| formula | space group | system | method | remark | result |
|---|---|---|---|---|---|
| BaSrTi2O6 | Cm | neutral O interstitial, 30-atom cell, from the pure elements | rVV10 | doubtful: it includes the strain energy of another functional's geometry | defect formation enthalpy ΔHf 1.94 eV |
| GaCr2C MAX phase | - | - | DFT-PBEsol | - | electronic density of states near the Fermi level (within about 0.2 eV) 0.814 states/eV per atom |
| Mg2PCl | #187 | - | DFT (r2SCAN) | - | cell parameter a 4.483 Å; lattice constant c 5.167 Å; calculated density 2.124 g cm⁻³; ⟨dNN⟩ 2.583 Å; shortest interatomic distance 2.583 Å |
| CsCl-type RuSi | Pm-3m | - | DFT-PBE | - | electronic density of states near the Fermi level (within about 0.2 eV) 0.127 states/eV per atom |
| PbAs2O6(11-20) slab | #162 | 7.5-Å-thick slab | DFT-PBEsol | - | electron affinity 4.42 eV |
| GdLaO3 | #156 | neutral La on the Gd site, 30-atom supercell at +1% (0001) epitaxial strain | DFT-PBE | - | total spin moment ms of the cell 35 μB; maximum local spin moment 6.774 μB |
| BN | - | Si dopant on a N site in a sheet, on 1 of 16 sublattice sites | HSE06@PBE | doubtful | electron affinity 4.02 eV |
| TaWO4 | Cmmm | (010) surface, 14.2 Å film | DFT (LDA) | doubtful: it includes the strain energy of another functional's geometry | surface energy γ 1.62 J m⁻² |
| Si3H | - | sheet, with Cl for the outermost H | hybrid DFT (HSE06) | - | calculated direct band gap 2.254 eV |
| AgSr2O4(001) slab | #139 | 6.2-Å-thick slab | DFT-PBE | - | ⟨dNN⟩ 2.235 Å; height difference between the highest and lowest nuclei in the film 4.133 Å; shortest interatomic distance 2.049 Å |
| trigonal Se | #152 | neutral Li interstitial, 27-atom cell, μi = μi(pure element) | MACE-MPA-0 (machine-learned potential) | - | defect formation enthalpy ΔHf -1.44 eV |
| CsBaI3 | Pnma | (010) surface, 10.5 Å film | WC | - | electron affinity 1.54 eV |